A neutral vacant Co site (site 1 of 5) in IrCo5 (Cm) (36-atom cell) was studied in DFT (r2SCAN), where its near-Fermi-level density of states (DOS, window half-width ≈ 0.4 eV) equals 0.889 states/eV per atom, its spin polarization near the Fermi level equals -54.96 %, its total spin magnetic moment of the cell equals 56.34 μ_B and its largest single-site spin moment (m_max) equals 1.985 μ_B.
A neutral vacant Zn site in La2ZnO2 (I4/mmm) (25-atom cell) was studied in SOGGA11, where its near-Fermi-level density of states (DOS, window half-width ≈ 0.4 eV) equals 0.583 states/eV per atom.
A Ni-for-Cu substitution in Ag3Cu (P-6m2) (1 in 9) was studied in DFT (r2SCAN), where its near-Fermi-level density of states (DOS, window half-width ≈ 0.4 eV) equals 0.302 states/eV per atom.
Within BEEF-vdW, W7Mo5 (Cmmm) is found to have a near-Fermi-level density of states (DOS, window half-width ≈ 0.4 eV) of 0.567 states/eV per atom.
WReSn (I4/mmm) was studied in hybrid DFT (HSE06) (remark: doubtful), where its near-Fermi-level density of states (DOS, window half-width ≈ 0.4 eV) equals 0.234 states/eV per atom.
A Li-for-Au substitution in TiAu4 (C2/m) (1 in 24) was studied in DFT (r2SCAN) (remark: doubtful: the average over energy may be far from the value at the Fermi level itself, and can even change the other way), where its near-Fermi-level density of states (DOS, window half-width ≈ 0.4 eV) equals 0.647 states/eV per atom.
Within DFT (r2SCAN), Sc2PdGa3 (P6_3/mmc) is found to have a near-Fermi-level density of states (DOS, window half-width ≈ 0.4 eV) of 0.724 states/eV per atom.
A neutral vacant Au site in NiAu2Zn (P4/mmm) (32-atom cell) was studied in hybrid DFT (HSE06), where its near-Fermi-level density of states (DOS, window half-width ≈ 0.4 eV) equals 0.266 states/eV per atom.
A Zr-for-vanadium substitution (site 1 of 2) in V5MoSi2 (P-4m2) (1 in 20) was studied in DFT (r2SCAN), where its near-Fermi-level density of states (DOS, window half-width ≈ 0.4 eV) equals 1.005 states/eV per atom.
Within DFT (r2SCAN), a neutral Mg-on-Ag antisite (8-fold site) in Mg4Au2Ag3 (P-3m1) (36-atom cell) is found to have a near-Fermi-level density of states (DOS, window half-width ≈ 0.4 eV) of 0.257 states/eV per atom.
Within MS-B86bl, molybdenum mononitride (MoN) (P6_3/mmc) is found to have a near-Fermi-level density of states (DOS, window half-width ≈ 0.4 eV) of 0.388 states/eV per atom.
A W-for-Mo substitution (site 1 of 4) in TaMo3 (P4/mmm) (1 in 24) was studied in DFT-PBEsol, where its near-Fermi-level density of states (DOS, window half-width ≈ 0.4 eV) equals 0.535 states/eV per atom.